Simulation summary

At the r2SCAN level, rhombohedral Sr3MgPtO6 (space group R-3c) shows a frequency of the strongest IR mode of 579 cm^-1, an absolute infrared intensity of the most intense band of 1685 km/mol, an infrared intensity sum of 6140 km/mol and a wavenumber of the highest-lying longitudinal polar phonon of 658 cm^-1.
At the HSE06+SOC level, electrons in the conduction band of trigonal HfMo2O8 (hafnium molybdate) (space group P-3m1) shows a Seebeck coefficient S at T = 600 K and doping concentration 1e+18 cm⁻³ of -659 μV/K, a Seebeck coefficient S at T = 600 K and doping concentration 1e+19 cm⁻³ of -461 μV/K, a Seebeck coefficient S at T = 600 K and doping concentration 1e+20 cm⁻³ of -271 μV/K and a Seebeck coefficient S at T = 600 K and doping concentration 1e+21 cm⁻³ of -113 μV/K.
According to r2SCAN, Mg2In (space group P-62m) has a ħω_p,a of 5.5 eV and a ħω_p,c of 7.4 eV.
At the r2SCAN+rVV10 level, tetragonal Cu6TaNbTe8 (space group P-4m2) (600 K) shows a force from third-order IFCs as % of that from second-order IFCs at classical thermal displacements of 27, a percent 4-phonon contribution to τ⁻¹ of heat-carrying phonons of 15 and an off-diagonal contribution to lattice thermal conductivity in percent of 4.
According to r2SCAN, tetragonal Rb2AgF5 (space group P4/mmm) has an upper limit of the phonon spectrum of 579 cm^-1, an ω_LO,max at Γ of 579 cm^-1, an average phonon frequency of 186 cm^-1, a Θ_D from the first moment of the phonon DOS of 357 K, a largest gap in the vibrational density of states (VDOS) of 54 cm^-1 and a zero-point vibrational energy of 34.6 meV atom⁻¹.
According to r2SCAN, tetragonal La2NHTe (space group I-4m2) (600 K) has a 50% thermal conductivity accumulation frequency of 59 cm^-1 and a 90% thermal conductivity accumulation frequency of 123 cm^-1.
According to r2SCAN+SOC, electrons in HfGa2 (space group I41/amd) (remark: The undoped crystal's own electrons and holes change the coefficient by 10 μV/K or more up to 10²¹ per cm³ at 300 K, up to 10²¹ at 600 K and up to 10²¹ at 900 K, and the second set's often at heavier doping and lower temperature too. Those values, of which some even have their sign reversed, hang on the overlap, and on giving electrons and holes the same relaxation time. HSE06 gives these bands no gap) has a Seebeck coefficient S at T = 900 K and doping concentration 1e+18 cm⁻³ of 12 μV/K, a Seebeck coefficient S at T = 900 K and doping concentration 1e+19 cm⁻³ of 12 μV/K, a Seebeck coefficient S at T = 900 K and doping concentration 1e+20 cm⁻³ of 13 μV/K and a Seebeck coefficient S at T = 900 K and doping concentration 1e+21 cm⁻³ of 15 μV/K.
According to r2SCAN+rVV10 and r2SCAN, tetragonal Mg3CdTe4 (space group P-4m2) has an elastic stiffness constant C11 of 61.4 GPa, an elastic stiffness constant C12 of 23.6 GPa, an elastic stiffness constant C13 of 34.3 GPa, an elastic stiffness constant C33 of 49.5 GPa, an elastic stiffness constant C44 of 18.7 GPa and an elastic stiffness constant C66 of 7.9 GPa.